DFT results

formula, space group, functional, average first-shell bond length around the O site [Å]
Ta3NbO5, Cm, r²SCAN, 2.209
H3PO4, Cm, r2SCAN+D3(BJ), 1.108
Ca2SiO4, P21/m, HSE06, 1.633